Calculations on spinel Cr2CuTe4 (++−− spin pattern) with LDA (VWN) yield a magnetization M of 0.00 μB per atom. Experiment gives Cr2CuTe4 (normal spinel, Fd-3m) a saturation moment per atom of 0.704 μB.

With PBE+U, we obtain for Ga8Cu3Gd3 (Immm, No. 71) a magnetization M of 1.55 μB per atom.

With TM, we obtain for IrFe5 (Amm2, No. 38) (remark: doubtful) a magnetization M of 0.06 μB per atom.

With r2SCAN meta-GGA, we obtain for Mn3Ge (Pm-3m, No. 221) ([001]–[110] shear strain: +3%) a magnetization M of 2.31 μB per atom. Experiment gives unstrained Mn3Ge (D0_22, I4/mmm) a saturation moment per atom of 0.23 μB (298 K, composition Mn3.4Ge).

Calculations on Co6IrTa (P4/mmm, No. 123) with GGA-PBEsol yield a magnetization M of 0.54 μB per atom.

With rev-vdW-DF2, we obtain for HoSCl (Pmmn) a magnetization M of 1.33 μB per atom.

With PBEsol+SOC, we obtain for AgGdS2 (I41md, No. 109) a magnetization M of 1.74 μB per atom.

With GGA-PBEsol, we obtain for FeVMn4Ge2N2 (I422, No. 97) (remark: doubtful) a magnetization M of 0.33 μB per atom.

Calculations on In2Au2Co (P-3m1, No. 164) with GGA-PBEsol yield a magnetization M of 0.31 μB per atom.

Calculations on NiPdF6 (R-3, No. 148) (90-degree spiral spin configuration) with DFT-LDA yield a magnetization M of 0.00 μB per atom. As measured, NiPdF6 (LiSbF6 type, R-3) has a saturation moment per atom of 0.177 μB (4.2 K, magnetization vs 1/H).

Calculations on nickel(II) orthosilicate spinel (+3% (001) biaxial strain, out-of-plane dimension fixed) with HSE06 hybrid DFT yield a magnetization M of 0.57 μB per atom.

With OFR2, we obtain for BiCu3O4 (I-42m, No. 121) a magnetization M of 0.07 μB per atom.

Calculations on Ni3Al3Co2 (Pm, No. 6) (constrained to the Co2Pd3Ni3 lattice) with HSE06 hybrid DFT yield a magnetization M of 0.49 μB per atom.

With GGA-PBEsol, we obtain for CoOs3V4 (P4/mmm, No. 123) a magnetization M of 0.20 μB per atom.

Calculations on melilite-type CuBa2Ge2O7 with GGA-PBEsol yield a magnetization M of 0.08 μB per atom.

Calculations on SnVSe2Te2 (P2/m, No. 10) with optB88-vdW (remark: not the ground state) yield a magnetization M of 0.14 μB per atom.

Calculations on Co3Cr (Pmmn, No. 59) (constrained to the CrRu3 lattice) with GGA-PBEsol (remark: doubtful) yield a magnetization M of 0.36 μB per atom.

Calculations on AuNi2Fe (R-3m, No. 166) with GGA-PBEsol yield a magnetization M of 0.97 μB per atom.

Calculations on TiAlO3 (R-3) (+1% biaxial strain in the (0001) plane) with HSE06 hybrid DFT yield a magnetization M of 0.20 μB per atom.

Calculations on Cu3MnTe4 (P-43m, No. 215) with GGA-PBEsol yield a magnetization M of 0.27 μB per atom.

With LDA+SOC, we obtain for diiron silicide (P-3m1, No. 164) a magnetization M of 0.64 μB per atom.

Calculations on Mn2FeSi2 (Immm, No. 71) with TM yield a magnetization M of 1.40 μB per atom.

With HSE12s, we obtain for BiCoRh2 (I4/mmm, No. 139) (all spins aligned parallel) a magnetization M of 0.64 μB per atom.

With LDA (VWN), we obtain for CrIr2Ge (Fm-3m) a magnetization M of 0.98 μB per atom.